According to r2SCAN, the (11-20) surface of PbCdSSe [P3m1] (6.1 Å film) has an electron affinity χ of 3.64 eV.
At the LAK level, a (110) film of Y$_2$Si$_2$O$_7$ (slab thickness of about 11 Å) shows an electron affinity χ of 2.06 eV.
At the HSE06@PBE level, a sheet of In$_2$TeSe [C2/m] (1 layer thick) shows an electron affinity χ of 3.51 eV.
At the r2SCAN level, a (110) slab of zinc-blende BP (film thickness 9.6 Å) shows an electron affinity χ of 5.03 eV.
According to PBE+D3(BJ), a sheet of InScSe$_3$ [P3m1] (1 layer thick) (remark: doubtful) has an electron affinity χ of 3.89 eV.
At the PBEsol level, a (11$\bar{2}$0) slab of Al$_2$NP [P3m1] (film thickness 5.2 Å) shows an electron affinity χ of 4.00 eV.
At the PBEsol level, the (100) surface of In3Al2As5 [Imm2] (6.3 Å film) shows an electron affinity χ of 4.74 eV.
According to HSE06@PBE, a (110) slab of AlN [F$\bar{4}$3m] (film thickness 9.3 Å) has an electron affinity χ of 2.64 eV. In experiments on AlN (wurtzite, P63mc), the electron affinity is 1.9 eV (298 K).
At the PBE level, the (100) surface of ZrO2 [P42/nmc] (8.9 Å film) shows an electron affinity χ of 2.03 eV. Measurements on ZrO2 (phase not stated) find an electron affinity of 2.07 eV.
At the PBE level, a sheet of In$_3$Al$_3$Se$_4$S$_2$ (remark: doubtful) shows an electron affinity χ of 4.03 eV.
At the WC level, the (001) surface of BaLa2HfO6 [P21/c] (13.1 Å film) shows an electron affinity χ of 0.46 eV.
According to PBE+rVV10L, a sheet of SnO$_2$ [P$\bar{3}$m1] (2L) has an electron affinity χ of 6.09 eV. Measurements on SnO2 (P42/mnm) find an electron affinity of 4.8 eV.
At the PBE level, a (10$\bar{1}$0) slab of 2H-GaP (film thickness 10.1 Å) shows an electron affinity χ of 3.79 eV. Experiment gives GaP (cubic, F-43m) an electron affinity of 4 eV.
At the PBEsol+D3(BJ) level, a sheet of Bi$_3$SbTe$_6$ [Pm] (1 layer thick) shows an electron affinity χ of 4.39 eV.
According to r2SCAN, a (001) slab of ZnSnSi$_2$O$_6$ [C2/c] (film thickness 10.2 Å) has an electron affinity χ of 3.04 eV.
At the PBE level, a (001) slab of layered perovskite TiSr$_2$O$_4$ (film thickness 18.8 Å) shows an electron affinity χ of 1.99 eV.